DFT results

According to transition-state theory on optB88-vdW//r2SCAN+rVV10 (no better than guessing on published processes), the initial uptake of tetrakis(dimethylamido)zirconium after the inhibitor bis(dimethylamino)dimethylsilane (100 Pa; a full layer wherever it stays) on pristine Cu(111) against hydroxylated m-ZrO$_{2}$($\bar{1}$11) carrying 4.5 μ-OH per nm² (precursor at 10 Pa) (remark: r2SCAN+rVV10 missed its lab check on sticking probabilities; first steps on ideal surfaces, not a film's selectivity; this approach missed its lab check on selectivity; uptake on Cu(111) may be too high; uptake on ZrO2 may be too low) has a lg of the substrate-to-substrate uptake rate ratio, Cu(111) divided by ZrO$_{2}$, T = 150 °C of 51.3 and a lg of the substrate-to-substrate uptake rate ratio, Cu(111) divided by ZrO$_{2}$, T = 250 °C of 43.8.